Ni at the symmetric Σ7 [-111] tilt grain boundary on the (321) plane in bcc Mo, solute on the roomiest Mo site, 0.93 nm² of boundary per solute atom; r2SCAN meta-GGA (remark: this method missed its lab check); solute binding energy relative to a substitutional site in bulk Mo, negative if bound -0.07 eV